TiNi2Si3 (I4/mmm), (101) surface, 7.3 Å film by r2SCAN+rVV10 => DOS within ~0.2 eV of EF 0.454 states/eV per atom
zinc blende mercury selenide, Cu atom occupying a Hg lattice site, 1 in 16 by DFT (r2SCAN) => substitution energy 0.31 eV
HfZrS2Se2 (Pm) by r2SCAN+D3(BJ) => a-axis length 8.808 Å, b lattice parameter 3.710 Å, c lattice constant 8.813 Å, density 5.683 g/cm3, mean nearest-neighbor separation 2.588 Å, cell angle beta (conventional cell) 93.59 °
CrCoAl5 (P4/mmm), neutral Co vacancy, 28-atom cell, from the pure elements by DFT (PBEsol) => E_f 1.71 eV
Ti3AlB4 (Pmmm), In atom occupying an Al lattice site, 1 in 4 by OFR2 => substitution energy 1.00 eV
scandium antimonide (ScSb) (P6_3/mmc), neutral Sc on the Sb site (site 2 of 2), 32-atom cell by DFT (PBEsol) => DOS within ~0.4 eV of EF 0.479 states/eV per atom
PdZrSb2 (P4/nmm) by DFT (r2SCAN) => calculated band gap Eg 0.00 eV
Ca2ScPt7P3 (I-4m2), neutral Pt on the P site (4-fold site), 26-atom cell, from the pure elements by OFR2 (remark: doubtful: it includes the strain energy of another functional's geometry) => E_f 2.87 eV
Pt2ZnSi2 (C2/m), Ge substituting for Si, 25% Ge by r2SCAN+SOC => DOS within ~0.4 eV of EF 0.254 states/eV per atom
Al4CO4 (Cmc21), Pb substituting for Al (site 3 of 3), 12.5% Pb by r2SCAN+SOC => calculated energy gap between occupied and unoccupied states 0.971 eV
AgP3O8 (C2/m), Cd atom occupying an Ag lattice site, 1 in 4 by DFT (r2SCAN) => net magnetic moment of the simulation cell (spin only) 1 μ_B, largest atomic spin magnetic moment 0.288 μ_B
ilmenite-type lithium niobate (R-3) by HISS => calculated widest band gap in the vicinity of the Fermi level 6.455 eV, calculated energy gap between occupied and unoccupied states 6.455 eV; vs observed: LiNbO3 (phase not stated): band gap = 4.19 eV (6 K, indirect, optical absorption)
Ti2TaGe6 (C222) by BEEF-vdW => DOS within ~0.4 eV of EF 0.358 states/eV per atom
(110) Sc2FeAg surface (P4/mmm), 6.6 Å film by rMS-RPBEl (remark: doubtful: it includes the strain energy of another functional's geometry) => E_surf 1.57 J m⁻²
(100) Au5Ag4 surface (I4/mmm), 13.0 Å film by r2SCAN+D4 (remark: doubtful) => DOS within ~0.2 eV of EF 0.212 states/eV per atom
(101) Pd2AgCu3 surface (P4/mmm), 5.7 Å film by r2SCAN+rVV10+SOC => E_surf 1.96 J m⁻²